| crystal | system | method | remark | barrier for rigid one-step wall motion, O staying in its cation tetrahedron [mJ/m²] | polarisation change across the wall, with oxygen remaining in its cation tetrahedron [μC/cm²] |
|---|---|---|---|---|---|
| 180° wall with an (010) wall plane in the polar o-phase (Pca2_1) of ZrO2 | Pbca-like wall (tetragonal pattern reversed, polar layers in register), -3% biaxial strain across the polar axis | PBEsol | not checked against measurements | 323.4 | 128.9 |